PET-OMAD-S (machine-learned potential) run on Ti4CSb2N in No. 164 finished: shear modulus (Hill average) = 74.29 GPa, Young's modulus (Hill average) = 191.3 GPa, elastic constant C11 = 229.2 GPa, elastic constant C12 = 108.1 GPa, elastic constant C13 = 105.5 GPa, elastic constant C33 = 254.3 GPa
PBEsol+DMFT run on Nb6C2ON3 in No. 8, biaxial ε_∥ = -2.4%, (001) plane finished: largest lasting moment of a d shell in the paramagnet = 0.053 μB, largest instantaneous moment of a d shell = 1.637 μB, mass enhancement of the quasiparticles = 1.065
PET-MAD-S 1.6+D3(BJ) (machine-learned potential) run on K2MgH3F in Immm finished: bulk modulus = 30 GPa
PBEsol run on B4 magnesium selenide, biaxial ε_∥ = -3%, (10-10) plane finished: computed band gap = 2.48 eV [measured: unstrained MgSe (zincblende, F-43m): band gap = 4.0 eV]
r²SCAN run on WIr7 in No. 225 finished: volume = 14.3 Å³ per atom
MACE-MPA-0 (machine-learned potential) run on Cs2KRbAu4Se4 in No. 44, under uniaxial strain of +1% in the [100] direction (remark: doubtful: it relaxed to a cell whose proportions differ from the given one's by over 8%) finished: energy relative to the unstrained cell = 0.398 meV/atom, uniaxial stress, positive in tension = 0.331 GPa
TM run on LiYTe2 in No. 156 finished: volume = 30.3 Å³ per atom
r²SCAN run on Zn2SnGeP4 in No. 82 finished: lowest optical phonon at the zone centre (negative if imaginary) = 93.18 cm⁻¹